Calculated properties

* BeCu2SnSe2S2 (C2): r²SCAN+SOC electron effective mass 0.15 electron masses
* TiZrSn2As2 (P4mm): DFT (r2SCAN) (remark: without LO-TO splitting) highest zone-center phonon 234 cm⁻¹